First-principles data

DFT-PBE predicts that Au (gold) has a crystal density of 18.21 g cm⁻³, a formation energy with respect to competing phases of -1 meV/atom, an atomization energy per atom of 3.05 eV/atom and a DOS at the Fermi level of 0.29 per eV per atom. When it is measured, the density is 19.3 g/cm³ (pure) and the cohesive energy is 3.81 eV per atom (fcc). r2SCAN+rVV10 gives LuHSe (P-6m2) a V/N of 15.3 Å^3/atom. Our DFT code (PBEsol) gives Si: the Si(001) surface with 1 B, 1 C, 1 Si and 1 H added, structure 48961c a ΔE vs. initial structure of -1.67 eV. DFT-r2SCAN gives Zn₂B₃O₆ (I4̄3m, No. 217) an enthalpy of formation of -2.21 eV/atom. r2SCAN+rVV10 gives SrBaNa₂As₂ (P4/nmm, No. 129) a crystal density of 4.10 g cm⁻³, a formation energy with respect to competing phases of 31 meV/atom and an atomization energy per atom of 3.14 eV/atom. DFT-r2SCAN predicts that Ta₂O₅ (tantalum pentoxide) (I4₁/amd, No. 141) has a crystal density of 7.60 g cm⁻³, a formation energy with respect to competing phases of -109 meV/atom and an atomization energy per atom of 7.39 eV/atom. In experiments on Ta2O5 (phase not stated), the cohesive energy is 7.16 eV per atom (atomization enthalpy at 298 K, from measured heats, thermochemical cycle). In experiments on Ta2O5 (rhombic), the density is 8.2 g/cm³. a learned potential, on a structure that the potential relaxed and DFT didn't predicts that Mn₁₂Pb₂O₂₅ (I4/m, No. 87) has a volume of the MLFF-optimized structure without DFT optimization of 10.57 Å^3/atom, an energy of formation ΔEf from a machine-learned interatomic potential at the geometry optimized with that potential rather than DFT of -1.794 eV/atom and a MLP-predicted formation energy with respect to competing phases for a structure relaxed by the MLP only, without DFT of 24 meV/atom. DFT-r2SCAN gives Mo₆SbS₈ (R3̄, No. 148) a crystal density of 5.71 g cm⁻³, a formation energy with respect to competing phases of 88 meV/atom, an atomization energy per atom of 4.70 eV/atom and a DOS at the Fermi level of 0.46 per eV per atom. VASP (PBEsol with hybrid band edges) predicts that ZnTe doped to 10^20.7 atoms/cm³ with lithium and to 10^20.6 atoms/cm³ with aluminum (grown at 1000 °C, anion share 0.4) has a decimal logarithm of the hole number density per cubic centimetre of 17.43, a common logarithm of the solubility per cubic centimeter of 21.17 and a chemical-potential supersaturation of -0.127 eV. vdW-DF3-opt2 gives KAs₄O₆I (P6/mmm, No. 191) a magnetic moment per atom of 0.00 μB/atom. DFT-PBEsol gives Sn₂Ta₂C (P3̄m1, No. 164) an enthalpy of formation of -0.29 eV/atom. DFT-PBE gives rock-salt protactinium monocarbide an enthalpy of formation of -0.47 eV/atom. r2SCAN+rVV10 predicts that the (001) facet of ZrSiTe (zirconium silicon telluride) (I4/mmm, No. 139) has a work function of 4.89 eV. r2SCAN+rVV10 predicts that Ta₃N₄H (R3̄m, No. 166) has a crystal density of 12.26 g cm⁻³, a formation energy with respect to competing phases of 265 meV/atom, an atomization energy per atom of 6.77 eV/atom and a DOS at the Fermi level of 0.12 per eV per atom. r2SCAN+rVV10 predicts that Te₂O₃F₂ (P1̄, No. 2) has a calculated band gap of 3.82 eV. DFT-r2SCAN predicts that the (113) Pt₂BaAs₂ surface (P4/mmm, No. 123) has a specific surface energy of 0.44 J/m^2. vdW-DF3-opt2 gives HgAl2Te4 (I-4) a V/N of 32.2 Å^3/atom. HSE (25% exact exchange, 33% in cubic BN) defect energies in mass action predicts that a crystal of BAs grown at anion share 1 and a temperature of 900 °C, with beryllium doping of 10^18.1 per cm³ has a decimal logarithm of the hole number density per cubic centimetre of 17.93 and a chemical-potential supersaturation of -0.412 eV. DFT-HSE06 gives MgCd5As2Cl6 (P-3m1) a calculated band gap of 2.69 eV. DFT-r2SCAN gives ordered Ni₂Ge₀.₅Si₀.₅ (P6̄2m, No. 189) an enthalpy of formation of -0.40 eV/atom. DFT-r2SCAN gives Ba₂Na₄K₆O₇ (P3̄m1, No. 164) a V/N of 19.1 Å^3/atom. r2SCAN+rVV10 gives ZrCsTe₂ (R3̄m, No. 166) an enthalpy of formation of -1.17 eV/atom. DD-r2SCANH with spin-orbit coupling gives LiBr·H₂O (Cmcm, No. 63) a DD-r2SCANH minimum direct gap minus fundamental gap of 0.01 eV. DFT-r2SCAN predicts that Rh₄Ge₂SbP (Pm, No. 6) has an enthalpy of formation of -0.61 eV/atom. DFT-r2SCAN predicts that Ta₂CuPS₂ (P6₃mc, No. 186) has a calculated band gap of 0.00 eV. rev-vdW-DF2 gives the (051) Tl₃NaOBr₂ surface (Imm2, No. 44) a specific surface energy of 0.15 J/m^2. DFT-HSE06 gives MgBaRaH₆ (P3m1, No. 156) a calculated band gap of 3.84 eV. DFT-r2SCAN predicts that CdUO₄ (cadmium uranate) (Cmmm, No. 65) has an enthalpy of formation of -2.66 eV/atom. HSE (25% exact exchange in Si, 33% in Ge) defect energies with mass action predicts that (Ga, Sn)-codoped Ge (N_Ga = 10^20.05 cm⁻³, N_Sn = 10^20 cm⁻³, T_growth = 700 °C) (remark: an upper limit) has a base-10 logarithm of the compensating charge per cubic centimeter of 12. r2SCAN+rVV10 gives the (111) B1 barium telluride surface an ionization energy calculated with the slab's functional of 2.63 eV and an electron affinity calculated with the slab's functional of 0.72 eV. Experimentally, BaTe (cubic, Fm-3m) has an ionisation energy of 4.8 eV (298 K, photoelectric threshold) and an electron affinity of 1.43 eV (298 K). HSE (33% exact exchange) with PBEsol spin-orbit shift predicts that As-doped (10^17.8 cm⁻³) ZnTe alloyed with 35% CdTe and grown at 800 °C with an anion share of 0.6 has an acceptor ionisation energy of 0.0600 eV. r2SCAN+D4 gives the (0001) AlB₂N₃ surface (P6̄2m, No. 189) an ionization potential of 5.35 eV.